Q: What does GGA-PBEsol give for polar orthorhombic (Pca21) HfO2 with Ti on 6.25% of the cation sites (stress-free, one quasi-random Hf30Ti2O64 cell, uniform polarization reversal through the tetragonal structure) (remark: the same calculation in r2SCAN+rVV10 missed its lab check; real films switch at far lower fields)?
A: The intrinsic coercive field from the path's steepest slope (forward) is 14.9 MV/cm and the intrinsic coercive field from the path's steepest slope (backward) is 19.3 MV/cm.